{"formula": "tetragonal Ag8As", "sg": "I4/mmm, tetragonal", "case": "Pt-on-Ag substitution (next to 11 Ag and 1 As), 1/24 substitution", "xc": "r²SCAN+SOC", "remark": "doubtful: it includes the strain energy of another functional's geometry", "substitutional energy [eV]": -0.2}
{"formula": "L12 TiPd3", "sg": "Pm-3m, cubic", "case": "Ag-on-Pd substitution, 1/24 substitution", "xc": "SevenNet-l3i5 (machine-learned potential)", "substitutional energy [eV]": 1.2}
{"formula": "orthorhombic Hf2Ti2Al3", "sg": "Cmmm, orthorhombic", "case": "Sc-on-Hf substitution, 1/8 substitution", "xc": "GAM", "remark": "doubtful: it includes the strain energy of another functional's geometry", "substitutional energy [eV]": 0.4}
{"formula": "hexagonal PbO", "sg": "P63mc, hexagonal", "case": "Bi-on-Pb substitution (site 2 of 2), 1/16 substitution", "xc": "LDA", "substitutional energy [eV]": 0.9}
{"formula": "orthorhombic YPt2Ge", "sg": "Pnma, orthorhombic", "case": "Al-on-Ge substitution, 1/8 substitution", "xc": "PET-OMat-S (machine-learned potential)", "substitutional energy [eV]": -0.6}
{"formula": "HfNb2TiO8", "sg": "Pm", "case": "F substituting for O (site 4 of 8), 1 in 16", "xc": "HSE06", "remark": "doubtful: it includes the strain energy of another functional's geometry", "substitutional energy [eV]": 0.9}
{"formula": "LiNbO2", "sg": "P63/mmc", "case": "As substituting for O, 1 in 16", "xc": "r2SCAN", "remark": "doubtful", "substitutional energy [eV]": 7.2}
{"formula": "rhombohedral LaAlO3", "sg": "R-3c, rhombohedral", "case": "Hg-on-Al substitution, 1/14 substitution", "xc": "LDA", "remark": "doubtful: it includes the strain energy of another functional's geometry", "substitutional energy [eV]": 11.5}
{"formula": "Sc5Pd2Au", "sg": "I4/mcm", "case": "Zr substituting for Sc (12-fold site), 1 in 20", "xc": "r²SCAN-L", "remark": "doubtful: it includes the strain energy of another functional's geometry", "substitutional energy [eV]": 0.5}
{"formula": "β-Y2Si2O7", "case": "Sn-on-Si substitution, 1/6 substitution", "xc": "LDA", "remark": "doubtful: it includes the strain energy of another functional's geometry", "substitutional energy [eV]": 5.1}
{"formula": "orthorhombic Ca5SbP2", "sg": "Fmmm, orthorhombic", "case": "C-on-P substitution, 1/8 substitution", "xc": "SCAN+rVV10", "remark": "doubtful: it includes the strain energy of another functional's geometry", "substitutional energy [eV]": 4.3}
{"formula": "orthorhombic La2PdCu3Al4", "sg": "C222, orthorhombic", "case": "Fe-on-Cu substitution (4-fold site), 1/9 substitution", "xc": "PBEsol", "substitutional energy [eV]": 0.6}